Simulation summary

Formula & Space group & Method & Result \\
\hline
P3PaSr2 & #12 & r2SCAN+rVV10 & EFG V_zz (Pa) 5.65 ×10²¹ V/m²; quadrupole asymmetry parameter for protactinium 0.23 \\
CoSiTa & #62 & DFT (r2SCAN) & EFG V_zz (Ta) -13.3 ×10²¹ V/m²; quadrupole asymmetry parameter for tantalum 0.50; Ta NQCC (absolute value) 1018 MHz; highest nuclear quadrupole resonance frequency of tantalum 212 MHz; EFG V_zz (Co) 2.36 ×10²¹ V/m²; quadrupole asymmetry parameter for cobalt 0.19 \\
BaO2Pb & #14 & DFT (r2SCAN) & number of 5p electrons per barium atom in filled states 5.9; barium 5p band centre (filled states only, valence band top at zero) -11.82 eV; number of 6s electrons per lead atom in filled states 1.6; lead 6s band centre (filled states only, valence band top at zero) -6.34 eV; number of 6p electrons per lead atom in filled states 1.3; lead 6p band centre (filled states only, valence band top at zero) -2.60 eV \\
Fe3O16P4 & #14 & r2SCAN+U & mean Bader charge on iron atoms 2.07 e; mean Bader charge on phosphorus atoms 3.89 e; mean Bader charge on oxygen atoms -1.36 e \\